{"formula": "alpha-quartz SiO2", "case": "Si-site vacancy paired with P on the Si site, charge 0, spin 1/2, about C1 symmetry, nucleus: O with 2 Si at 1.67 Å, part of the defect, 2.86 Å from the atom with the most spin", "xc": "r2SCAN on HSE06 geometries", "e²qQ/h for ¹⁷O [MHz]": -7.75, "Voronoi atomic spin population ρ [electrons]": -0.001}
{"formula": "a-In2O3", "case": "O atom (bonded to 4 In at 2.11 to 2.36 Å), defect-free, quenched sample 3", "xc": "r2SCAN", "remark": "such values missed their lab check; a learned potential made the glass", "¹⁷O C_Q [MHz]": -2.06, "EFG tensor asymmetry": 0.73}
{"formula": "pristine TiN(100)", "case": "reaction acetone → C3H6O* (in which its C bonds to the surface's N), 1.16 nm² cell, gas at 10 Pa", "xc": "transition-state theory on rev-vdW-DF2//r2SCAN+rVV10", "remark": "this method missed its lab check on sticking probabilities; the product can fall back, so it assumes a further step that takes 1 s; with estimated vibrations", "log10 of the net rate per site in s⁻¹ at 150 °C, ignoring competing reactions": -5.9, "log10 of the net rate per site in s⁻¹ at 250 °C, ignoring competing reactions": -7.5, "log10 of the net rate per site in s⁻¹ at 350 °C, ignoring competing reactions": -8.5, "log10 of the net rate per site in s⁻¹ at 450 °C, ignoring competing reactions": -9.2}
{"formula": "a-Al2O3 with a surface OH coverage of 7.2 per nm²", "case": "butylsilane adsorbed, 1.11 nm² cell, gas at 10 Pa", "xc": "transition-state theory on optB88-vdW//r2SCAN+rVV10", "remark": "not checked against measurements; includes a surface proton's move; one patch of a glass that a learned potential made; the slab has a lower form", "log10 θeq of the intact molecule at 250 °C, neglecting reactions": -5.5}
{"formula": "a free-standing (111) film of 4 cation layers cut from cubic P-43m ZrO2", "case": "bare, held to its symmetry", "xc": "r2SCAN+rVV10", "remark": "not checked against measurements; keeps its phase only while its symmetry is held", "mean d(M–O_3c) on the lower-E_vac face [angstrom]": 2.23, "Bader charge averaged over O sites bound to 3 cations on the face of lower vacuum level [e]": -1.34, "mean d(M–O_4c) on the lower-E_vac face [angstrom]": 2.20, "Bader charge averaged over O sites bound to 4 cations on the face of lower vacuum level [e]": -1.34}
{"formula": "cobalt palladium phosphide (CoPdP)", "sg": "No. 129", "case": "r2SCAN structure", "xc": "r2SCAN", "Sharvin conductance per unit area through the (001) plane [×10¹⁵ S/m²]": 0.224, "Sharvin conductance per unit area through the (100) plane [×10¹⁵ S/m²]": 0.234, "Sharvin conductance per unit area through the (110) plane [×10¹⁵ S/m²]": 0.224, "Sharvin conductance per unit area through the (101) plane [×10¹⁵ S/m²]": 0.235, "Sharvin conductance per unit area through the (111) plane [×10¹⁵ S/m²]": 0.224}
{"formula": "IrSi thermal ALD (surface: Si-terminated IrSi(011), axes: b < a < c, pulse 1: Ir(acac)(CO)2, pulse 2: SiH3N(CH3)2)", "case": "doses: 10 Pa for 2 s then 100 Pa for 10 s, with 5 s purges, acac: acetylacetonate", "xc": "a mean-field microkinetic model on r2SCAN+rVV10//rev-vdW-DF2 (worse than guessing on published processes)", "remark": "this model missed its lab check; growth from the precursor alone may be false; the precursor already loosens a ligand as it lands; the model has no sink for the precursor's carbon, so any that stays limits growth; saturation is unsure, as dense layers rebuild the surface; self-limited growth, off the film's composition; growth that counts as self-limited may still rise with the dose", "net Ir atom uptake per ALD cycle at 400 °C [atoms/nm²]": 17, "net Si atom uptake per ALD cycle at 400 °C [atoms/nm²]": 28}
{"formula": "gas-phase reaction SiH2(CH3)2 → Si(CH3)2 + H2", "xc": "r2SCAN+rVV10//PBE0-D3(BJ)", "remark": "the same calculation in ωB97M-V missed its lab check on main-group barriers", "enthalpy of activation at 298 K for a single step [kJ mol⁻¹]": 260.1}
{"formula": "diamond cubic Si", "sg": "No. 227", "case": "substitutional Pt, charge -1, spin 1/2, about C1 symmetry, nucleus: Si with 1 Pt at 2.31 Å and 3 Si at 2.31 to 2.41 Å, 2.31 Å from the atom with the most spin", "xc": "r2SCAN on HSE06 geometries", "remark": "not the lowest state that a search found; the ground state is unsure", "Voronoi atomic spin population ρ [electrons]": -0.006}
{"formula": "polar orthorhombic (Pca21) ZrO2 with Ga on 3.12% of the cation sites and F on 1.56% of the anion sites", "case": "stress-free, one quasi-random Zr31GaO63F cell, single domain, axis 1 the long one and 3 along the polarization as counted from fluorite", "xc": "HSE06", "remark": "not checked against measurements", "elastic constant C11 [GPa]": 327, "elastic constant C22 [GPa]": 394, "elastic constant C33 [GPa]": 397, "elastic constant C23 [GPa]": 129, "elastic constant C13 [GPa]": 94, "elastic constant C12 [GPa]": 123}
{"formula": "B-doped Si (Fd-3m, 3.9×10²⁰ cm⁻³, 0.781 at.% substitutional B)", "case": "periodic array of neutral dopants, at the undoped r2SCAN lattice, no spin-orbit coupling", "xc": "HSE06 on r2SCAN geometries", "remark": "this method missed its lab check", "calculated doping-induced change in the separation of the host-like conduction and valence band edges [eV]": -0.026}
{"formula": "the reaction SiH2CH2CHCH2* → SiHCH2CHCH2* + H* on Ni-terminated δ-Ni2Si(100) (axes b < a < c)", "xc": "RPBE//rev-vdW-DF2", "remark": "not checked against measurements", "reaction energy with each species adsorbed separately [eV]": 0.38}
{"formula": "a-InGaZnO4", "case": "O atom (bonded to 2 Ga and 2 Zn; to 1 Ga and 2 Zn without the defect; 2.93 Å from the defect) at an O vacancy (charge +2; the missing O was bonded to 2 Ga and 1 Zn; nearest metals Zn at 1.8 Å, Ga at 2.2 Å, Ga at 2.3 Å, Zn at 2.9 Å and Zn at 3.4 Å)", "xc": "r2SCAN", "remark": "such values missed their lab check; a learned potential made the glass", "¹⁷O C_Q [MHz]": -2.65, "EFG tensor asymmetry": 0.86}
{"formula": "a free-standing (111) film of 5 cation layers cut from polar orthorhombic (Pca21) HfO2", "case": "polar axis c, with 1 × (3 O replaced by 2 N) on each face per 45 Å² cell", "xc": "LDA on r2SCAN+rVV10 geometries", "remark": "not checked against measurements", "E(parent bulk) − E(monoclinic P21/c bulk) [meV per cation]": 48.6, "vacuum-level shift on going from the negatively to the positively polarised face [eV]": -0.68}
{"formula": "amorphous oxide with a metal composition of In:Ga:Zn = 5:1:3", "case": "O atom (bonded to 4 In; 3.06 Å from the defect) at an O vacancy holding two H (charge 0; as two H on metals; the missing O was bonded to 3 In and 1 Ga; nearest metals Ga at 1.9 Å, In at 2.3 Å, In at 2.3 Å, In at 2.4 Å and In at 3.5 Å)", "xc": "HSE06 on r2SCAN geometries", "remark": "such values missed their lab check; a learned potential made the glass", "¹⁷O C_Q [MHz]": -2.29}
{"formula": "Rh atom occupying an Cu site in amorphous Cu50Zr50", "case": "mean over sites", "xc": "r2SCAN", "remark": "this method missed its lab check; a learned potential made the glass; some hops end in hardly any well; sites were chosen for an easy hop of the host's atom", "activation energy offset from copper self-diffusion by vacancy hopping (migration energy difference minus vacancy binding energy) [eV]": -0.14}